Calculated properties

r²SCAN-D4//ωB97X-D3(BJ) run on dissociative attachment of a free electron to ZrCl2I (gas phase, products ZrClI⁻ and Cl) (remark: not checked against measurements; a ground state's spin is unsure) finished: minimum energy thermochemically required for the reaction at 0 K = 3.84 eV
optB88-vdW//rev-vdW-DF2 run on NH3* → NH2* + H* on the Si-terminated tetragonal MoSi2(112) surface (remark: the same calculation in rev-vdW-DF2 missed its lab check) finished: reaction barrier measured from the adsorbed reactant = 0.87 eV, ETS relative to the gas-phase reactant = -0.05 eV
r²SCAN ΔSCF run on amorphous InGaO_x (In/Ga = 2/1), O atom (neighbours Ga at 1.91 Å (which has 5 O), In at 2.23 Å (6 O), In at 2.47 Å (6 O), In at 2.50 Å (6 O), In at 2.52 Å (5 O); 2.79 Å from the defect) at interstitial H (charge -1; as H on metal; nearest metals In at 1.8 Å, In at 2.2 Å, Ga at 2.3 Å, In at 2.6 Å and Ga at 3.5 Å) (remark: not checked against measurements; a learned potential made the glass; usually not the lowest form at this charge; without the cell's charged background, about 0.2 eV higher per unit of positive charge) finished: O 1s BE shift vs. mean O BE of the defect-free film = -0.25 eV
rev-vdW-DF2 run on cyclo[C(CH2CH3)(SiI3)CHCHCHCH]* → EtCp* + SiI3* on Ni/Si-terminated NiSi(111) (remark: not checked against measurements) finished: reaction energy at infinite separation of the adsorbed species = -1.69 eV
LAK on r²SCAN geometries run on low-density a-InGaZnO4 (ρ = 5.53 g/cm³), Ga atom (bonded to 4 O; to 5 O without the defect; 2.21 Å from the defect) at an O vacancy (charge +2; the missing O was bonded to 1 In, 2 Ga and 1 Zn; nearest metals Ga at 2.1 Å, Ga at 2.2 Å, In at 2.5 Å, Zn at 2.8 Å and Ga at 3.7 Å) (remark: such values missed their lab check; a learned potential made the glass; the sign means little, as η is near 1) finished: ⁷¹Ga quadrupolar coupling constant C_Q = 14.3 MHz
rev-vdW-DF2 run on the reaction HI* → H* + I* on Mo(111) finished: stretched I-H bond length in the TS geometry (bond breaking) = 1.80 Å, magnitude of the imaginary frequency at the transition state in the rigid-slab approximation = 525 cm^-1, net Bader charge on the adsorbate in the activated complex = -0.20 e, zero-point energy correction to the forward activation energy = -0.05 eV
DD-r²SCAN run on alpha-quartz silica, P_{Si}, most stable geometry for each charge state (remark: not checked against measurements) finished: defect relaxation volume in charge state +1 at EF = E_VBM = -12.1 Å^3, trace of the relaxation volume tensor for q = +1, EF at the CBM = 8.5 Å^3, formation energy shift per percent of tensile biaxial (001) strain, q = +1, at EF = EV = 55 meV/%, strain derivative of the defect formation energy for uniaxial stress along [100] (tensile strain positive), charge state +1, EF at the VBM, minimum over defect orientations = 11 meV/%, formation energy change per unit tensile strain under [100] uniaxial stress, highest value over orientations, q = +1, EF at the valence band maximum = 30 meV/%
B3LYP-D4/C-PCM with no outer waters run on [Ru(C3H4N2)(H2O)5]2+ cation in aqueous media, octahedral, singlet, ligand bound by 1 ring N, protonated at ring N; ligand, in any protonation state: imidazole finished: Ru-N(ring) coordination bond length = 2.039 Å, shortest Ru–O(water) distance = 2.138 Å, maximum Ru–O distance to coordinated water = 2.187 Å
HSE06 hybrid DFT run on wz-GaN:Li,Nb with 8.33% Li and 8.33% Nb as percentages of all cation sites, 0 GPa, Ga40Li4Nb4N48 quasirandom supercell, single configuration (remark: not checked against measurements) finished: ε⊥(0) relative to c at fixed strain = 10.81, κ33 (static, fixed strain) = 15.75
DFT (PBEsol) run on Al 2-atom cluster supported on TiN(111) with a complete O layer occupying the next layer of N sites, lowest-lying isomer found, unreacted with the support (remark: the same calculation in r2SCAN+rVV10 missed its lab check; an idealized termination) finished: average adatom–adatom binding energy per atom of the cluster, isolated-adatom reference (positive = attractive) = -0.09 eV, binding energy of one atom to the rest of the adsorbed cluster, relative to an isolated adatom (positive if bound) = -0.18 eV, formation energy per metal atom (reference: bulk metal) = 0.16 eV, Eb/n relative to isolated gas-phase atoms (positive = bound) = 3.65 eV
r2SCAN meta-GGA run on an extra Ta atom in amorphous W4N, relaxed from the largest voids, mean over sites (remark: not checked against measurements; a learned potential made the glass) finished: heat of solution relative to bulk Ta = 0.31 eV
optB86b-vdW run on an antiparallel bilayer of HfSe2 sliding from AbC AcB to AbC BaC stacking, at -2% biaxial strain, sites lettered from the bottom, anions in capitals (remark: not checked against measurements) finished: a (fixed at the monolayer value for the given strain) = 3.654 Å, monolayer C11^2D = 82.6 N/m, monolayer C12^2D = 18.3 N/m
ωB97M-V/C-PCM//B3LYP-D4 run on hydrolysis of the Si–N linkage of the SiF2-NH moiety in a ring-shaped silicon nitride model cluster, SiF2NH(SiH2NH)2, in water with H3O⁺ acting as the acid, 3 extra explicit H2O, [etchant] = 1 M, associative pathway (remark: this method missed its lab check) finished: relative Gibbs energy of the post-reaction complex (25 °C, separated reactants as zero) = -61.9 kJ/mol
r²SCAN with semicore states run on amorphous In-Ga-Zn oxide (In:Ga:Zn = 2:2:1), Zn atom (bonded to 4 O at 1.86 to 2.15 Å), defect-free, quenched sample 8 (remark: such values missed their lab check; a learned potential made the glass) finished: QCC C_Q for Zn-67 = 31.9 MHz
PBEsol + Boltzmann transport with a constant mean free path run on Ti2AlC MAX phase (space group P6_3/mmc, hexagonal), geometry optimized at the r²SCAN level (remark: not checked against measurements) finished: orbital MR (B ⊥ I, Bλ = 100 T nm, three-axis average) = 1.1 %, orbital MR (B ⊥ I, Bλ = 1000 T nm, three-axis average) = 34 %, longitudinal orbital MR ratio [ρ(B) − ρ(0)]/ρ(0) at Bℓ = 100 T nm, three-axis mean = 0.38 %, longitudinal orbital MR ratio [ρ(B) − ρ(0)]/ρ(0) at Bℓ = 1000 T nm, three-axis mean = 5.6 %
DFT (PBEsol) run on t-phase ZrO2 (P42/nmc) doped with 3.12% La (cation-site basis) and 1.56% F (anion-site basis), 0 GPa, Zr31LaO63F quasirandom supercell, single configuration (remark: not checked against measurements) finished: direction-averaged optical permittivity = 5.52